When Fe1 O4 S1 (orthorhombic) is measured, the density is 3.65 g/cm³ (298 K). r2SCAN+U predicts that tetragonal Fe1 O4 S1 [I-4] has a density of 2.64 g/cm³ and an energy above competing phases of 78 meV/atom.

HSE06 predicts that cubic Hf1 O3 Ra1 [Pm-3m] has a calculated band gap of 5.22 eV.

r2SCAN predicts that monoclinic Mn1 O3 Si1 [Cc] has a magnetic moment of 0.00 μB/atom.

r2SCAN+U predicts that rhombohedral Cl3 Cu1 V1 [R-3c] has a largest atomic moment of 2.50 μB, a magnetisation of 0.00 T and a lead of parallel spins over the best other order of -2.6 meV per magnetic atom.

r2SCAN+rVV10 gives K2Mn2OSe2 [I4/mmm] a largest altermagnetic splitting of 1.02 eV, a mean altermagnetic splitting of 0.505 eV and a lead of the best altermagnetic order over the best other of 0.1 meV per magnetic atom.

PBE gives orthorhombic B1 Mg1 Ni1 [Pnma] a density of 4.62 g/cm³, an energy above competing phases of 144 meV/atom, a cohesive energy of 4.30 eV/atom and a states at Fermi level of 0.37 per eV per atom.

HSE06 gives tetragonal Bi1 Cl1 Hg1 O2 [P4/nmm] a calculated band gap of 2.34 eV.

r2SCAN+rVV10 gives triclinic As3 Ca1 [P-1] a magnetic moment of 0.00 μB/atom.